Simulation summary

## triclinic disilicon tritelluride (Si₂Te₃) (space group P1, #1), temperature: 900, bands: hse06, carriers: electrons, doping: 19
AMSET without the carriers' screening of phonons (r²SCAN's bands fitted to HSE06's, with spin-orbit coupling) results
n-type Seebeck coefficient S (10¹⁹ cm⁻³, 900 K, AMSET): -532 μV/K
peak n-type thermoelectric power factor S²σ at 900 K from AMSET: 3.3 μW/(cm K²)
(S²σ)_max along the best-performing axis (n-type, T = 900 K, AMSET): 4.7 μW/(cm K²)
best-to-worst-axis S²σ ratio at 900 K from AMSET, at the electron concentration that maximizes the best-axis S²σ: 2.3
ZT at optimal n-type doping (T = 900 K, assumed κ_L): 0.27

## orthorhombic Ra₃GaN₃ (space group Pnma, #62), temperature: 900, bands: hse06, carriers: electrons, doping: 19
AMSET without the carriers' screening of phonons (r²SCAN's bands fitted to HSE06's, without spin-orbit coupling) results
n-type Seebeck coefficient S (10¹⁹ cm⁻³, 900 K, AMSET): -250 μV/K
peak n-type thermoelectric power factor S²σ at 900 K from AMSET: 3.1 μW/(cm K²)
(S²σ)_max along the best-performing axis (n-type, T = 900 K, AMSET): 3.6 μW/(cm K²)
best-to-worst-axis S²σ ratio at 900 K from AMSET, at the electron concentration that maximizes the best-axis S²σ: 1.5
ZT at optimal n-type doping (T = 900 K, assumed κ_L): 0.23

## hexagonal AgScTe₂ (space group P6₃mc, #186), temperature: 900, bands: hse06, carriers: electrons, doping: 19
AMSET without the carriers' screening of phonons (r²SCAN's bands fitted to HSE06's, with spin-orbit coupling) results
n-type Seebeck coefficient S (10¹⁹ cm⁻³, 900 K, AMSET): -528 μV/K
peak n-type thermoelectric power factor S²σ at 900 K from AMSET: 31.6 μW/(cm K²)
(S²σ)_max along the best-performing axis (n-type, T = 900 K, AMSET): 46.6 μW/(cm K²)
best-to-worst-axis S²σ ratio at 900 K from AMSET, at the electron concentration that maximizes the best-axis S²σ: 21.7
ZT at optimal n-type doping (T = 900 K, assumed κ_L): 1.49

## SrLa2C6 (space group P21/c), temperature: 900, bands: hse06, carriers: electrons, doping: 19
AMSET without the carriers' screening of phonons (r²SCAN's bands fitted to HSE06's, with spin-orbit coupling) results
n-type Seebeck coefficient S (10¹⁹ cm⁻³, 900 K, AMSET): -480 μV/K
peak n-type thermoelectric power factor S²σ at 900 K from AMSET: 11.0 μW/(cm K²)
(S²σ)_max along the best-performing axis (n-type, T = 900 K, AMSET): 22.5 μW/(cm K²)
best-to-worst-axis S²σ ratio at 900 K from AMSET, at the electron concentration that maximizes the best-axis S²σ: 12.0
ZT at optimal n-type doping (T = 900 K, assumed κ_L): 0.71

## monoclinic Cu₂ZnSiTeS₃ (space group Cm, #8)
AMSET without the carriers' screening of phonons (r²SCAN's bands fitted to HSE06's, with spin-orbit coupling) results
n-type Seebeck coefficient S (10¹⁹ cm⁻³, 900 K, AMSET): -322 μV/K
electron POP scattering rate at 900 K (undoped crystal): 98.7 per ps